Q: What does HSE12s give for CoRuNi<sub>4</sub>Cu<sub>6</sub> [#8] (remark: doubtful: it includes the strain energy of another functional's geometry)?
A: The energy of mixing from RuNi2Cu3 and CoNi2Cu3 in the Pm structure is -162.1 meV/atom.